Calculations on Cd2HgS4Sn in I-4 with DFT-PBEsol (remark: doubtful: the cell and its end members may not have kept one structure) yield an excess enthalpy over a mechanical mixture of I-42m SnHg3S4 and I-42m SnCd3S4 of 1.474 meV atom⁻¹.